Calculated properties

* hexagonal La$_3$CuGeS$_7$ in P6$_3$: DFT (r2SCAN) density of states effective mass for electrons 1.6 m_e, N$_C$ (300 K) 5.1e+19 cm^-3, energy offset of the second conduction band from the first 0.28 eV, m$_h$ 2.4 m_e, density-of-states mass m$_d$* for holes 3.4 m_e, effective density of states for holes at T = 300 K 1.6e+20 cm^-3